Simulation summary

formula  symmetry  functional  V/N [A^3/atom]
SrPdPtGa₂  P4/nmm, tetragonal  r2SCAN  19.9
Ba₆(Te₂O₆)(TeO₃)₂Cl₄  C2/m, monoclinic  r2SCAN  21.5
Bi2FeIrO8  Cmmm  r²SCAN+U  12.7
BaPt2Bi2  P21/m  r²SCAN+rVV10  26.0
Ba₄Pd₃Ge  Pmm2, orthorhombic  r2SCAN  31.8
Ba2Ni2In3  C2/m  r2SCAN  25.8
CaMg5Cu2  Immm  r2SCAN  21.6
Rb3Y2UTe6  C2/m  r²SCAN+rVV10  37.6
ZrTi₇Ni₅  Imm2, orthorhombic  r2SCAN  14.6
ordered Nb₃In₀.₂₅Ga₀.₇₅  Pmmm, orthorhombic  r2SCAN  17.6
K₂IrBr₆ (potassium hexabromoiridate(IV))  C2/m, monoclinic  r²SCAN+rVV10  29.1
Ca₂Cu₃AuGa₄  P-4m2, tetragonal  r2SCAN  18.1